Simulation summary

Formula; System; Theory; Remark; Result
amorphous In-Ga-O with In:Ga = 1:2; "O atom (bonded to 1 In and 2 Ga; 3.56 Å from the defect) at an O vacancy holding two H (charge +2; as one H on metal and a hydroxyl; the missing O was bonded to 2 In and 1 Ga; nearest metals Ga at 1.9 Å, In at 2.3 Å, In at 2.4 Å, In at 3.4 Å and Ga at 3.5 Å)"; DFT (r2SCAN); "such values missed their lab check; a learned potential made the glass; includes a lasting rearrangement of the glass"; "electric quadrupole coupling constant C_Q of the O-17 nucleus 5.43 MHz; asymmetry parameter η of the electric field gradient tensor 0.32"
amorphous In-Zn-O with In:Zn = 1:2; O atom (bonded to 3 In at 2.08 to 2.16 Å), defect-free, quenched sample 5; LAK on r2SCAN geometries; "such values missed their lab check; a learned potential made the glass"; electric quadrupole coupling constant C_Q of the O-17 nucleus 4.54 MHz
amorphous oxide with a metal composition of In:Ga:Zn = 1:3:6; "O atom (bonded to 2 In and 2 Zn; 2.55 Å from the defect) at interstitial H (charge +1; as a hydroxyl; nearest metals Zn at 2.3 Å, Zn at 2.4 Å, Zn at 2.5 Å, Zn at 2.6 Å and In at 2.8 Å)"; DFT (r2SCAN); "such values missed their lab check; a learned potential made the glass; includes a lasting rearrangement of the glass"; "electric quadrupole coupling constant C_Q of the O-17 nucleus 2.23 MHz; asymmetry parameter η of the electric field gradient tensor 0.51"
amorphous oxide with a metal composition of In:Ga:Zn = 4:2:3; "O atom (bonded to 1 In and 2 Ga; to 2 In and 2 Ga without the defect; 3.05 Å from the defect) at an O vacancy (charge 0; the missing O was bonded to 2 In and 2 Zn; nearest metals Zn at 1.8 Å, In at 1.9 Å, Zn at 2.1 Å, In at 2.4 Å and Ga at 3.4 Å)"; DFT (r2SCAN); "such values missed their lab check; a learned potential made the glass; the sign means little, as η is near 1"; "electric quadrupole coupling constant C_Q of the O-17 nucleus -2.84 MHz; asymmetry parameter η of the electric field gradient tensor 0.98"
amorphous In-Ga-O with In:Ga = 1:1; O atom (bonded to 4 In at 2.07 to 2.38 Å), defect-free, quenched sample 5; r2SCAN with semicore states; "such values missed their lab check; a learned potential made the glass"; electric quadrupole coupling constant C_Q of the O-17 nucleus -2.14 MHz
amorphous In-Zn-O with In:Zn = 2:1; "O atom (bonded to 4 In; 2.76 Å from the defect) (the lower in coupling of 2 such) at an O vacancy (charge +2; the missing O was bonded to 4 In; nearest metals In at 2.3 Å, In at 2.4 Å, In at 2.5 Å, In at 2.8 Å and Zn at 3.4 Å)"; HSE06 on r2SCAN geometries; "such values missed their lab check; a learned potential made the glass"; electric quadrupole coupling constant C_Q of the O-17 nucleus -2.27 MHz
amorphous In-Zn-O with In:Zn = 5:1; "O atom (neighbours Zn at 2.03 Å (which has 4 O), In at 2.12 Å (5 O), In at 2.20 Å (6 O), In at 2.38 Å (5 O); 3.1 Å from the defect) at an O vacancy holding one H (charge +1; as H on metal; the missing O was bonded to 3 In; nearest metals In at 1.9 Å, In at 2.0 Å, In at 2.1 Å, In at 3.6 Å and In at 3.7 Å)"; HSE06 on r2SCAN geometries; "such values missed their lab check; a learned potential made the glass"; "electric quadrupole coupling constant C_Q of the O-17 nucleus 1.23 MHz; asymmetry parameter η of the electric field gradient tensor 0.54"
amorphous oxide with a metal composition of In:Ga:Zn = 1:2:1; "O atom (bonded to 1 In and 2 Ga; 3.25 Å from the defect) at an O vacancy holding two H (charge +2; as one H on metal and a hydroxyl; the missing O was bonded to 2 Ga and 1 Zn; nearest metals Ga at 1.7 Å, Zn at 2.1 Å, Ga at 2.9 Å, Ga at 3.1 Å and Zn at 3.3 Å)"; HSE06 on r2SCAN geometries; "such values missed their lab check; a learned potential made the glass; includes a lasting rearrangement of the glass"; electric quadrupole coupling constant C_Q of the O-17 nucleus 5.17 MHz
amorphous Ga-Zn-O with Ga:Zn = 2:1; "O atom (bonded to 3 Ga; 3.63 Å from the defect) at interstitial H (charge -1; as H on metal; nearest metals Ga at 1.5 Å, Zn at 2.4 Å, Ga at 2.5 Å, Ga at 2.9 Å and Ga at 3.3 Å)"; HSE06 on r2SCAN geometries; "such values missed their lab check; a learned potential made the glass; usually not the lowest form at this charge"; electric quadrupole coupling constant C_Q of the O-17 nucleus 5.29 MHz
non-crystalline Ga₂O₃; "O atom (bonded to 3 Ga; 2.23 Å from the defect) at interstitial H (charge -1; as H on metal; nearest metals Ga at 1.5 Å, Ga at 2.6 Å, Ga at 2.6 Å, Ga at 2.7 Å and Ga at 3.4 Å)"; HSE06 on r2SCAN geometries; "such values missed their lab check; a learned potential made the glass; usually not the lowest form at this charge"; electric quadrupole coupling constant C_Q of the O-17 nucleus 5.06 MHz
amorphous oxide with a metal composition of In:Ga:Zn = 4:1:1; O atom (bonded to 3 In at 2.04 to 2.22 Å), defect-free, quenched sample 7; r2SCAN with semicore states; "such values missed their lab check; a learned potential made the glass"; electric quadrupole coupling constant C_Q of the O-17 nucleus 5.06 MHz
amorphous In-Ga-O with In:Ga = 3:1; "O atom (bonded to 2 In and 1 Ga; 2.58 Å from the defect) at an O vacancy holding two H (charge 0; as two H on metals; the missing O was bonded to 3 In and 1 Ga; nearest metals Ga at 2.1 Å, In at 2.2 Å, In at 2.2 Å, In at 2.3 Å and In at 3.6 Å)"; DFT (r2SCAN); "such values missed their lab check; a learned potential made the glass"; "electric quadrupole coupling constant C_Q of the O-17 nucleus 4.84 MHz; asymmetry parameter η of the electric field gradient tensor 0.81"
amorphous Ga-Zn-O with Ga:Zn = 1:2; "O atom (bonded to 3 Ga; 3.76 Å from the defect) at interstitial H (charge +1; as a hydroxyl; nearest metals Ga at 2.5 Å, Zn at 2.6 Å, Zn at 2.7 Å, Ga at 2.8 Å and Zn at 3.0 Å)"; DFT (r2SCAN); "such values missed their lab check; a learned potential made the glass; includes a lasting rearrangement of the glass"; "electric quadrupole coupling constant C_Q of the O-17 nucleus 4.88 MHz; asymmetry parameter η of the electric field gradient tensor 0.17"
amorphous Ga-Zn oxide (Ga:Zn = 5:1); O atom (bonded to 2 Ga and 1 Zn at 1.84 to 1.97 Å), defect-free, quenched sample 5; r2SCAN with semicore states; "such values missed their lab check; a learned potential made the glass"; electric quadrupole coupling constant C_Q of the O-17 nucleus 5.56 MHz
amorphous oxide with a metal composition of In:Ga:Zn = 5:1:3; "O atom (bonded to 1 In and 2 Zn; to 2 In and 2 Zn without the defect; 1.67 Å from the defect) at interstitial H (charge +1; as a hydroxyl; nearest metals In at 2.5 Å, Ga at 2.5 Å, Zn at 2.9 Å, In at 2.9 Å and In at 3.1 Å)"; DFT (r2SCAN); "such values missed their lab check; a learned potential made the glass; includes a lasting rearrangement of the glass; the sign means little, as η is near 1"; "electric quadrupole coupling constant C_Q of the O-17 nucleus 2.41 MHz; asymmetry parameter η of the electric field gradient tensor 0.91"
amorphous oxide with a metal composition of In:Ga:Zn = 3:1:1; O atom (bonded to 2 In and 2 Zn at 1.98 to 2.13 Å), defect-free, quenched sample 5; LAK on r2SCAN geometries; "such values missed their lab check; a learned potential made the glass"; electric quadrupole coupling constant C_Q of the O-17 nucleus -1.76 MHz
amorphous oxide with a metal composition of In:Ga:Zn = 2:3:1; "O atom (bonded to 2 Ga and 1 Zn; 2.74 Å from the defect) at an O vacancy with one H 3.0 Å away (charge -1; as H on metal; the missing O was bonded to 2 Ga and 1 Zn; the metals nearest to the vacant site are Zn at 1.8 Å, In at 2.0 Å, In at 2.5 Å, Ga at 3.3 Å and Ga at 3.5 Å)"; HSE06 on r2SCAN geometries; "such values missed their lab check; a learned potential made the glass; metals trap two of the electrons, and in HSE06 such forms are almost never as stable as charge +1; includes a lasting rearrangement of the glass"; electric quadrupole coupling constant C_Q of the O-17 nucleus 4.89 MHz
amorphous In-Ga-Zn oxide (In:Ga:Zn = 2:1:2); "O atom (bonded to 2 In and 2 Zn; 3.32 Å from the defect) at interstitial H (charge +1; as a hydroxyl; nearest metals Zn at 2.5 Å, In at 2.7 Å, Zn at 2.7 Å, In at 2.8 Å and In at 3.5 Å)"; HSE06 on r2SCAN geometries; "such values missed their lab check; a learned potential made the glass; includes a lasting rearrangement of the glass"; electric quadrupole coupling constant C_Q of the O-17 nucleus 1.28 MHz
amorphous oxide with a metal composition of In:Ga:Zn = 3:2:1; "O atom (bonded to 1 In, 1 Ga and 1 Zn; 2.66 Å from the defect) at an O vacancy with one H 2.4 Å away (charge -1; as H on metal; the missing O was bonded to 1 In, 1 Ga and 2 Zn; the metals nearest to the vacant site are In at 1.7 Å, In at 1.9 Å, Ga at 2.5 Å, In at 2.5 Å and In at 3.4 Å)"; DFT (r2SCAN); "such values missed their lab check; a learned potential made the glass; it may ionize in a larger cell; metals trap two of the electrons, and in HSE06 such forms are almost never as stable as charge +1"; "electric quadrupole coupling constant C_Q of the O-17 nucleus -4.49 MHz; asymmetry parameter η of the electric field gradient tensor 0.71"
amorphous In-Ga-O with In:Ga = 2:1; "O atom (bonded to 4 In; to 3 In without the defect; 2.41 Å from the defect) at an O vacancy holding one H (charge -1; as H on metal; the missing O was bonded to 2 In and 1 Ga; nearest metals In at 1.6 Å, Ga at 1.8 Å, In at 2.2 Å, In at 3.5 Å and In at 3.5 Å)"; HSE06 on r2SCAN geometries; "such values missed their lab check; a learned potential made the glass; it may ionize in a larger cell; metals trap two of the electrons, and in HSE06 such forms are almost never as stable as charge +1"; electric quadrupole coupling constant C_Q of the O-17 nucleus -2.06 MHz
amorphous oxide with a metal composition of In:Ga:Zn = 2:1:3; "O atom (bonded to 1 In and 3 Zn; 3.21 Å from the defect) at an O vacancy holding one H (charge -1; as H on metal; the missing O was bonded to 1 In and 3 Zn; nearest metals In at 1.6 Å, Zn at 2.0 Å, Zn at 2.0 Å, Zn at 2.2 Å and Zn at 3.1 Å)"; DFT (r2SCAN); "such values missed their lab check; a learned potential made the glass; it may ionize in a larger cell; metals trap two of the electrons, and in HSE06 such forms are almost never as stable as charge +1"; "electric quadrupole coupling constant C_Q of the O-17 nucleus 2.56 MHz; asymmetry parameter η of the electric field gradient tensor 0.32"
amorphous In-Zn oxide (In:Zn = 1:5); "O atom (bonded to 1 In and 3 Zn; 3.10 Å from the defect) at an O vacancy (charge +2; the missing O was bonded to 4 Zn; nearest metals Zn at 1.9 Å, Zn at 2.0 Å, Zn at 2.1 Å, Zn at 2.9 Å and Zn at 3.3 Å)"; DFT (r2SCAN); "such values missed their lab check; a learned potential made the glass"; "electric quadrupole coupling constant C_Q of the O-17 nucleus 0.95 MHz; asymmetry parameter η of the electric field gradient tensor 0.43"
amorphous phase of InGaZnO₄ (3 K/ps quench); "O atom (bonded to 1 In, 1 Ga and 1 Zn; to 1 In, 1 Ga and 2 Zn without the defect; 3.34 Å from the defect) at an O vacancy with one H 2.2 Å away (charge -1; as H on metal; the missing O was bonded to 1 In, 1 Ga and 2 Zn; the metals nearest to the vacant site are Ga at 1.7 Å, Zn at 1.8 Å, Zn at 2.3 Å, In at 2.4 Å and Zn at 2.9 Å)"; LAK on r2SCAN geometries; "such values missed their lab check; a learned potential made the glass; metals trap two of the electrons, and in HSE06 such forms are almost never as stable as charge +1"; electric quadrupole coupling constant C_Q of the O-17 nucleus 4.19 MHz
amorphous In-Zn-O with In:Zn = 1:1; "O atom (bonded to 3 In and 1 Zn; 3.12 Å from the defect) at an O vacancy holding two H (charge +2; as one H on metal and a hydroxyl; the missing O was bonded to 3 In and 1 Zn; nearest metals Zn at 1.8 Å, In at 2.2 Å, In at 2.3 Å, In at 2.8 Å and In at 3.0 Å)"; DFT (r2SCAN); "such values missed their lab check; a learned potential made the glass"; "electric quadrupole coupling constant C_Q of the O-17 nucleus -3.16 MHz; asymmetry parameter η of the electric field gradient tensor 0.26"
amorphous Ga-Zn-O with Ga:Zn = 1:1; "O atom (bonded to 2 Ga and 2 Zn; 2.74 Å from the defect) at an O vacancy holding two H (charge 0; as two H on metals; the missing O was bonded to 2 Ga and 1 Zn; nearest metals Ga at 1.8 Å, Ga at 2.1 Å, Zn at 2.1 Å, Ga at 3.5 Å and Zn at 3.7 Å)"; HSE06 on r2SCAN geometries; "such values missed their lab check; a learned potential made the glass"; electric quadrupole coupling constant C_Q of the O-17 nucleus 2.80 MHz
amorphous In-Zn oxide (In:Zn = 1:3); O atom (bonded to 2 In and 2 Zn at 1.96 to 2.21 Å), defect-free, quenched sample 5; LAK on r2SCAN geometries; "such values missed their lab check; a learned potential made the glass"; electric quadrupole coupling constant C_Q of the O-17 nucleus -1.99 MHz
amorphous Ga-Zn-O with Ga:Zn = 1:5; "O atom (bonded to 1 Ga and 3 Zn; 3.23 Å from the defect) at an O vacancy (charge +2; the missing O was bonded to 4 Zn; nearest metals Zn at 1.6 Å, Zn at 1.9 Å, Zn at 2.2 Å, Zn at 2.5 Å and Zn at 3.1 Å)"; HSE06 on r2SCAN geometries; "such values missed their lab check; a learned potential made the glass; includes a lasting rearrangement of the glass"; electric quadrupole coupling constant C_Q of the O-17 nucleus -1.85 MHz
amorphous oxide with a metal composition of In:Ga:Zn = 2:1:1; "O atom (bonded to 3 In and 1 Ga; 2.60 Å from the defect) at an O vacancy holding two H (charge 0; as two H on metals; the missing O was bonded to 1 In, 2 Ga and 1 Zn; nearest metals Ga at 1.7 Å, Zn at 1.8 Å, In at 2.2 Å, Ga at 3.1 Å and In at 3.7 Å)"; DFT (r2SCAN); "such values missed their lab check; a learned potential made the glass; the sign means little, as η is near 1"; "electric quadrupole coupling constant C_Q of the O-17 nucleus 1.65 MHz; asymmetry parameter η of the electric field gradient tensor 0.90"
amorphous oxide with a metal composition of In:Ga:Zn = 1:4:1; O atom (bonded to 3 Ga and 1 Zn at 1.83 to 2.24 Å), defect-free, quenched sample 8; LAK on r2SCAN geometries; "such values missed their lab check; a learned potential made the glass"; electric quadrupole coupling constant C_Q of the O-17 nucleus -2.70 MHz
amorphous In-Ga-O with In:Ga = 1:5; O atom (bonded to 1 In and 2 Ga at 1.85 to 2.07 Å), defect-free, quenched sample 7; r2SCAN with semicore states; "such values missed their lab check; a learned potential made the glass"; electric quadrupole coupling constant C_Q of the O-17 nucleus 6.35 MHz
amorphous In-Ga-Zn oxide (In:Ga:Zn = 1:1:4); "O atom (neighbours Ga at 1.87 Å (which has 4 O), Zn at 1.94 Å (4 O), In at 2.13 Å (5 O); 2.86 Å from the defect) at an O vacancy (charge +2; the missing O was bonded to 1 In and 2 Zn; nearest metals Zn at 1.9 Å, Zn at 2.2 Å, Zn at 2.6 Å, In at 3.0 Å and In at 3.4 Å)"; HSE06 on r2SCAN geometries; "such values missed their lab check; a learned potential made the glass"; "electric quadrupole coupling constant C_Q of the O-17 nucleus 4.20 MHz; asymmetry parameter η of the electric field gradient tensor 0.20"
amorphous oxide with a metal composition of In:Ga:Zn = 5:1:6; "O atom (bonded to 1 In, 1 Ga and 2 Zn; 3.72 Å from the defect) at an O vacancy with one H 2.7 Å away (charge -1; as H on metal; the missing O was bonded to 2 In and 2 Zn; the metals nearest to the vacant site are In at 1.7 Å, Zn at 1.9 Å, In at 2.0 Å, Zn at 2.7 Å and Ga at 3.6 Å)"; LAK on r2SCAN geometries; "such values missed their lab check; a learned potential made the glass; it may ionize in a larger cell; metals trap two of the electrons, and in HSE06 such forms are almost never as stable as charge +1"; electric quadrupole coupling constant C_Q of the O-17 nucleus -2.95 MHz